r2SCAN meta-GGA run on La4Al2O9 (space group P2_1/c) finished: number of 5d electrons per lanthanum atom in filled states = 1.1, centre of gravity of the occupied La 5d states with respect to the top of the valence band = -1.75 eV, number of 4f electrons per lanthanum atom in filled states = 0.2, centre of gravity of the occupied La 4f states with respect to the top of the valence band = -0.81 eV, number of 3p electrons per aluminum atom in filled states = 0.7, centre of gravity of the occupied Al 3p states with respect to the top of the valence band = -2.48 eV